DFT results

## In3SnBr5 (P212121, No. 19)
r2SCAN+rVV10 results
calculated least direct gap: 2.36 eV
calculated band gap with spin-orbit coupling: 2.21 eV